Relaxed structures from a DFT study of these cases:
- a 2-atom Ti cluster on TiN(111), with a full layer of NH in the places of the next N
- a single Ti adatom on TiN(111), with a full layer of NH in the places of the next N
- a 3-atom Ti cluster on TiN(111), with a full layer of NH in the places of the next N

They can include metastable forms and reference structures, such as a clean host or a free molecule. Learned potentials proposed many of the starting structures, and made any amorphous part.

A slab (H12N48O12Ti51), relaxed in PBEsol with the first 48 atoms held:
123
Lattice="10.3475 0 0 -5.1737 8.9612 0 0 0 28.9" pbc="T T F"
O 1.725 0 2
O 6.898 0 2
O -0.862 1.494 2
O 4.311 1.494 2
O 1.725 2.987 2
O 6.898 2.987 2
O -0.862 4.481 2
O 4.311 4.481 2
O -3.449 5.974 2
O 1.725 5.974 2
O -0.862 7.468 2
O 4.311 7.468 2
Ti 3.449 0 2.95
Ti 8.623 0 2.95
Ti 0.862 1.494 2.95
Ti 6.036 1.494 2.95
Ti -1.725 2.987 2.95
Ti 3.449 2.987 2.95
Ti 0.862 4.481 2.95
Ti 6.036 4.481 2.95
Ti -1.725 5.974 2.95
Ti 3.449 5.974 2.95
Ti -4.312 7.468 2.95
Ti 0.862 7.468 2.95
N 0 0 4.17
N 5.174 0 4.17
N 2.587 1.494 4.17
N 7.761 1.494 4.17
N 0 2.987 4.17
N 5.174 2.987 4.17
N -2.587 4.481 4.17
N 2.587 4.481 4.17
N 0 5.974 4.17
N 5.174 5.974 4.17
N -2.587 7.468 4.17
N 2.587 7.468 4.17
Ti 1.725 0 5.389
Ti 6.898 0 5.389
Ti -0.862 1.494 5.389
Ti 4.311 1.494 5.389
Ti 1.725 2.987 5.389
Ti 6.898 2.987 5.389
Ti -0.862 4.481 5.389
Ti 4.311 4.481 5.389
Ti -3.449 5.974 5.389
Ti 1.725 5.974 5.389
Ti -0.862 7.468 5.389
Ti 4.311 7.468 5.389
N 3.451 0 6.601
N 8.623 0 6.601
N 0.866 1.495 6.599
N 6.032 1.496 6.599
N -1.725 2.992 6.599
N 3.449 2.987 6.601
N 0.861 4.479 6.601
N 6.035 4.482 6.601
N -1.724 5.974 6.601
N 3.449 5.97 6.599
N -4.308 7.466 6.599
N 0.859 7.465 6.599
Ti 0.018 0 7.804
Ti 5.179 0 7.816
Ti 2.593 1.5 7.819
Ti 7.752 1.509 7.804
Ti -0.003 2.983 7.815
Ti 5.165 2.99 7.819
Ti -2.584 4.49 7.819
Ti 2.589 4.472 7.82
Ti -0.009 5.972 7.819
Ti 5.171 5.979 7.815
Ti -2.58 7.461 7.819
Ti 2.578 7.453 7.804
N 1.748 0 9.015
N 6.883 0 8.986
N -0.855 1.507 8.986
N 4.329 1.501 9.031
N 1.722 2.968 9.031
N 6.887 3.007 9.015
N -0.877 4.469 9.031
N 4.297 4.493 9.031
N -3.452 5.993 9.031
N 1.713 5.954 9.015
N -0.845 7.461 9.031
N 4.319 7.454 8.986
Ti 8.623 0 10.076
Ti 3.454 0 10.197
Ti 0.885 1.454 10.235
Ti 6.059 1.533 10.235
Ti 8.578 2.987 10.235
Ti 0.86 4.476 10.197
Ti 6.033 4.485 10.197
Ti 3.404 5.975 10.236
Ti 0.885 7.429 10.236
Ti -4.289 7.507 10.235
Ti 3.449 2.987 10.257
Ti -1.725 5.974 10.257
N 2.613 1.477 11.327
N 5.175 3.018 11.327
N 2.56 4.467 11.327
N 7.734 4.495 11.327
N 0.001 5.944 11.327
N -2.561 7.484 11.327
N 10.321 0 11.379
N 7.774 1.471 11.379
N 2.6 7.491 11.379
N 5.291 0 11.486
N -0.058 2.886 11.486
N 5.115 6.076 11.486
H 4.583 0.001 12.243
H 0.296 3.499 12.243
H 5.47 5.463 12.243
H 2.547 1.475 12.35
H 5.21 2.963 12.35
H 7.764 4.437 12.35
H 2.59 4.524 12.35
H 0.036 5.999 12.35
H -2.626 7.487 12.35
Ti 7.069 0 12.466
Ti 9.4 1.346 12.466
Ti 4.226 7.616 12.466
H 9.939 0 13.725
H 7.966 1.139 13.725
H 2.793 7.825 13.727
